Calculations on the monocation [Cu(C3H6NO2)(H2O)4]⁺ in water solution (octahedral, doublet, ligand bound by 1 amine N and 1 carboxyl O; ligand, in any protonation state: L-alaninate) with ωB97M-V/SMD//B3LYP-D4 with no outer waters yield a Wiberg bond order from Cu to the ligand's carboxyl O of 0.24, a Wiberg bond order from Cu to the ligand's amine N of 0.26, a lowest Wiberg bond order from Cu to water of 0.06 and a highest Wiberg bond order from Cu to water of 0.15.